Calculated properties

Calculations on Ni₂Co₃Ru₅ [Amm2] (Amm2 ordered phase, 30% dissimilar pairs) with GGA-PBEsol (remark: doubtful) yield an energy relative to the Amm2 order with 60% unlike pairs of 4.882 meV/atom.